1. Zr–O bond cleavage in Zr(OH)3-OZr(OH)3 (a cluster model of ZrO2) by OH⁻ in aqueous solution, no explicit water beyond the model, etchant concentration 1 mol·L⁻¹, hydrolysis mechanism: LC-ωPBE-D3(BJ)/SMD//B3LYP-D4 (remark: this method missed its lab check; the metal has fewer neighbors than in many solids, so may react far more easily than its film; the metal may hold too few waters; with so few waters the barrier may be far off; ωB97M-V's barriers on metals are below measured ones; forms with a further bridge, which can be much lower, were left out) Gibbs free energy barrier at 25 °C (largest rise from the reactants or any preceding minimum) 82.3 kJ/mol, log10 of the per-bond transition state theory rate in s⁻¹ at 25 °C in 1 M etchant -1.6
2. HF-mediated aqueous cleavage of the Hf-O bond, doped/mixed HfO2 cluster model Hf(OH)3-OZr(OH)3, 3 additional explicit water molecules, 1 M etchant, pathway in which the metal first binds the incoming group: r2SCAN-D4/SMD//B3LYP-D4 (remark: this method missed its lab check; the metal has fewer neighbors than in many solids, so may react far more easily than its film; the metal may hold too few waters; ωB97M-V's barriers on metals are below measured ones; forms with a further bridge, which can be much lower, were left out) Gibbs free energy barrier at 25 °C (largest rise from the reactants or any preceding minimum) 45.5 kJ/mol, log10 of the per-bond transition state theory rate in s⁻¹ at 25 °C in 1 M etchant 4.8